1. NaBa4B3N6 (Im-3m): r2SCAN meta-GGA mass density 4.62 g/cm³, energy relative to competing phases -39 meV atom⁻¹, atomisation energy per atom 5.22 eV/atom; vs measured: density = 4.61 g/cm³ (cubic, calculated from X-ray cell)
2. Rb2Ba2V3F12 (R-3m): r2SCAN+U calculated E_gap 3.0 eV
3. orthorhombic barium diiodide: r2SCAN meta-GGA ΔEf -2.1 eV/atom; vs measured: formation enthalpy = -602 kJ/mol (298 K)
4. CsPd2As2 (I4/mmm): r2SCAN meta-GGA shear modulus μ 16 GPa, modulus of elasticity in tension 42 GPa